compound & symmetry & case & functional & remark & result \\
\hline
AlGaNP & No. 6 & O at the N position (next to 3 Al and 1 Ga), on 1 of 8 sublattice sites & DFT (PBEsol) & - & a-axis lattice constant 5.736 angstrom; lattice parameter b 3.489 angstrom; lattice constant c 6.276 angstrom; average nearest-neighbor distance at the 4-coordinate dopant site 2.193 angstrom; atomic volume change ΔΩ/Ω$_0$ 3.031 % \\
Al$_2$Ga$_2$GeO$_8$ & No. 12 & (001) slab, 15.2-Å-thick slab & r2SCAN meta-GGA & - & E$_{vac}$ − E$_{VBM}$ 6.99 eV \\
I$_4$MgZn & No. 10 & 2D form, 2-layer stack & DFT-LDA & - & electron affinity (EA) 4.53 eV \\
Al$_3$InN$_4$ & No. 8 & (010) slab, 6.4-Å-thick slab & DFT (PBEsol) & - & computed band-gap energy 1.79 eV \\
NbSi$_6$Ta$_2$ & No. 21 & - & DFT (PBE) & - & a-axis lattice constant 4.807 angstrom; lattice parameter b 8.329 angstrom; lattice constant c 6.599 angstrom; density 7.834 g/cm^3; average nearest-neighbor distance ⟨d$_{NN}$⟩ 2.583 angstrom; minimum nearest-neighbour distance 2.566 angstrom \\
C54 titanium disilicide & - & (001) slab, 8.6-Å-thick slab & PET-MAD-S 1.6 (machine-learned potential) & - & surface energy per unit area 1.95 J m-2 \\
2H-gallium antimonide & - & (11$\bar{2}$0) slab, 4.3-Å-thick slab & DFT (PBEsol) & - & average nearest-neighbor distance ⟨d$_{NN}$⟩ 2.596 angstrom; geometric slab thickness excluding atomic radii 2.705 angstrom; minimum nearest-neighbour distance 2.596 angstrom \\
LiSn & No. 10 & (110) slab, 8.1-Å-thick slab & DFT (PBE) & doubtful & N(E) within ~0.2 eV of E$_F$ 0.351 states/eV per atom \\
PtSeTe & No. 8 & S at the Se position (site 2 of 3), on 1 of 9 sublattice sites & DFT-LDA & - & N(E) within ~0.4 eV of E$_F$ 0.363 states/eV per atom \\
Al$_4$MgO$_8$Zn & No. 216 & - & DFT (PBE) & - & direction-averaged optical dielectric constant 3.263; directionally averaged long-wavelength refractive index 1.806; birefringence Δn (n$_e$ − n$_o$) 0.000 \\
HfPtSi & No. 62 & (001) slab, 11.2-Å-thick slab & DFT (PBEsol) & - & surface energy per unit area 2.63 J m-2 \\
La$_4$OS$_5$ & No. 8 & (010) slab, 4.3-Å-thick slab & DFT (PBE) & - & electron affinity (EA) 2.76 eV \\